Q: What does r2SCAN+rVV10 give for one Zn atom on substrate-free monolayer 1H-WS2 with a W-centred vacancy including three of its first-shell S atoms (cut from the top face) (at the transition state for passing through)?
A: The deformation energy of the sheet is 1.19 eV.